{"formula": "HfO₂/SiO₂ dielectric stack on the (001) surface of Si₀.₇₅Ge₀.₂₅ constrained in plane to the Si lattice constant", "case": "added B atom (bonded to 1 O at 1.33 Å and 2 Ge at 2.07 to 2.08 Å; 0.9 Å into the Si0.75Ge0.25 from the Si0.75Ge0.25/SiO2 interface at the channel's lower face) at a Si dangling bond (backed by two Ge and one O) with B in place of the Si (charge 0; 0.9 Å into the Si0.75Ge0.25 from the Si0.75Ge0.25/SiO2 interface at the channel's lower face) in a stack", "xc": "r2SCAN ΔSCF on HSE06 geometries", "remark": "atoms' shifts narrowly missed their lab check; one small model of the interface; the alloy is an ordered stand-in; a final state kept from drawing electrons into an empty level", "core-level B 1s binding energy (from the valence band maximum of Si0.75Ge0.25, calibrated to one measured line) [eV]": 190.09}
{"formula": "clean Cu(111)", "case": "B atom (in BCl2; bonded to 2 Cl, and to 3 Cu of the surface) of the adsorbed product of the step BCl3 → BCl2* + Cl*, coverage = 1.14/nm2", "xc": "RPBE ΔSCF on r2SCAN+rVV10 geometries", "remark": "its lab check passed, but had no case like this; the product may have lower forms", "core-level B 1s binding energy (from the Fermi level, calibrated to one measured line) [eV]": 190.56}